Calculated properties

transition-state theory on r2SCAN+rVV10 predicts that the reaction Si-H* + HfCl4 → Si-HfCl3* + HCl on β-Si3N4(0001) with Si-H and NH surface densities of 6.0 and 6.0 nm⁻² (in-plane cell area 1.50 nm², pressure of the gas 10 Pa) (remark: this method missed its lab check on sticking probabilities; with estimated vibrations) has a log10 of the net rate per site in s⁻¹ at 150 °C, ignoring competing reactions of -21.9, a log10 of the net rate per site in s⁻¹ at 250 °C, ignoring competing reactions of -17.9, a log10 of the net rate per site in s⁻¹ at 350 °C, ignoring competing reactions of -15.2 and a log10 of the net rate per site in s⁻¹ at 450 °C, ignoring competing reactions of -13.2.
transition-state theory on r2SCAN+rVV10 gives the reaction AlMe2(OiPr) → AlMe(OiPr)* + Me* (AlMe2(OiPr) = isopropoxodimethylaluminium) at a full inhibitor layer of acetylacetone (enol) (bound by Hacac → C5H7O2* + ½ H2; 2.5 per nm²) on bare Ru(0001) (1.57 nm² cell, gas at 10 Pa) (remark: not checked against measurements; the inhibitors move aside, over an unknown barrier; the product can fall back, so it assumes a further step that takes 1 s; with estimated vibrations) a log10 of the net rate per site in s⁻¹ at 150 °C, ignoring competing reactions of -7.4, a log10 of the net rate per site in s⁻¹ at 250 °C, ignoring competing reactions of -6.5 and a log10 of the net rate per site in s⁻¹ at 350 °C, ignoring competing reactions of -7.8.
transition-state theory on optB88-vdW//r2SCAN+rVV10 predicts that the reaction Ru(chd)(CO)2* + H2 → Ru(chd)(CO)(H2)* + CO (with the co-reactant's H-H bond parted) on amorphous SiO2 with 4.1 OH per nm², carrying the product of Ru(chd)(CO)3 → Ru(chd)(CO)2* + CO (in-plane cell area 1.45 nm², pressure of the gas 10 Pa) (remark: not checked against measurements; a higher saddle may lie on the way; one patch of a glass that a learned potential made; the precursor's own reaction is doubtful; the slab has a lower form) has a log10 of the net rate per site in s⁻¹ at 150 °C, ignoring competing reactions of -13.4, a log10 of the net rate per site in s⁻¹ at 250 °C, ignoring competing reactions of -10.2, a log10 of the net rate per site in s⁻¹ at 350 °C, ignoring competing reactions of -8.1 and a log10 of the net rate per site in s⁻¹ at 450 °C, ignoring competing reactions of -6.5.
transition-state theory on HSE06-D3(BJ)//r2SCAN+rVV10 gives the reaction [C5HF6O2]* + Mo(CO)6 → [C5HF6O2]Mo(CO)5* + CO at a full inhibitor layer of hexafluoroacetylacetone (enol) (bound by Hhfac + OH* → C5HO2F6* + H2O; 2.7 per nm²) on a-Al2O3 with a surface OH coverage of 7.2 per nm² (in-plane cell area 1.11 nm², pressure of the gas 10 Pa) (remark: not checked against measurements; from a constrained structure, not a true saddle; one patch of a glass that a learned potential made; the slab has a lower form; with estimated vibrations) a log10 of the net rate per site in s⁻¹ at 150 °C, ignoring competing reactions of -19.9, a log10 of the net rate per site in s⁻¹ at 250 °C, ignoring competing reactions of -16.2 and a log10 of the net rate per site in s⁻¹ at 350 °C, ignoring competing reactions of -13.6.
transition-state theory on rev-vdW-DF2//r2SCAN+rVV10 predicts that the reaction [C2H3O2]* + Mo(C6H6)2 → [C2H3O2]Mo(C6H6)* + C6H6 at a full inhibitor layer of acetic acid (bound by AcOH → C2H3O2* + ½ H2; 7.4 per nm²) on bare W(110) slab (in-plane cell area 1.48 nm², pressure of the gas 10 Pa) (remark: not checked against measurements; a lower path may exist; a structure isn't fully relaxed; from a constrained structure, not a true saddle; with estimated vibrations) has a log10 of the net rate per site in s⁻¹ at 150 °C, ignoring competing reactions of -24.9, a log10 of the net rate per site in s⁻¹ at 250 °C, ignoring competing reactions of -20.2 and a log10 of the net rate per site in s⁻¹ at 350 °C, ignoring competing reactions of -17.1.
transition-state theory on ωB97M-V//r2SCAN+rVV10 gives the reaction O-H* + BCl3 → O-BCl2* + HCl on a-HfO2 with a surface OH coverage of 6.7 per nm² (in-plane cell area 1.19 nm², pressure of the gas 10 Pa) (remark: r2SCAN+rVV10 missed its lab check on sticking probabilities; includes a surface proton's move; one patch of a glass that a learned potential made; the adsorbed product is no minimum; the products lie above the transition state; the saddle covers only an earlier part of the step; with estimated vibrations) a log10 of the net rate per site in s⁻¹ at 150 °C, ignoring competing reactions of 3.7, a log10 of the net rate per site in s⁻¹ at 250 °C, ignoring competing reactions of 4.3, a log10 of the net rate per site in s⁻¹ at 350 °C, ignoring competing reactions of 4.3 and a log10 of the net rate per site in s⁻¹ at 450 °C, ignoring competing reactions of 4.3.
transition-state theory on r2SCAN+rVV10 gives the reaction Ru(tmm)(CO)3 → C7H5O3Ru* + H* (by C-H scission; Ru(tmm)(CO)3 = tricarbonyl(trimethylenemethane)ruthenium) at a full inhibitor layer of (dimethylamino)trimethylsilane (bound by SiMe3(NMe2) → SiC5H14N* + ½ H2; 2.0 per nm²), less one molecule per cell, on bare Co(0001) slab (in-plane cell area 1.47 nm², pressure of the gas 10 Pa) (remark: not checked against measurements; an unconfirmed saddle; assumes that the H is carried off; no path to this product was searched; with estimated vibrations) a log10 of the net rate per site in s⁻¹ at 150 °C, ignoring competing reactions of 4.0, a log10 of the net rate per site in s⁻¹ at 250 °C, ignoring competing reactions of 4.2 and a log10 of the net rate per site in s⁻¹ at 350 °C, ignoring competing reactions of 4.1.
transition-state theory on optB88-vdW//r2SCAN+rVV10 gives the reaction Mo(PhEt)2 → Mo(PhEt)* + PhEt* (Mo(PhEt)2 = bis(ethylbenzene)molybdenum) at a full inhibitor layer of acetic acid (bound by AcOH → C2H3O2* + ½ H2; 5.6 per nm²), less one molecule per cell, on bare TiN(100) (1.78 nm² cell, gas at 10 Pa) (remark: not checked against measurements; a by-product's leaving isn't counted; a spectator ligand has slipped on or left its metal; from a constrained structure, not a true saddle; with estimated vibrations) a log10 of the net rate per site in s⁻¹ at 150 °C, ignoring competing reactions of -20.0, a log10 of the net rate per site in s⁻¹ at 250 °C, ignoring competing reactions of -16.4 and a log10 of the net rate per site in s⁻¹ at 350 °C, ignoring competing reactions of -14.0.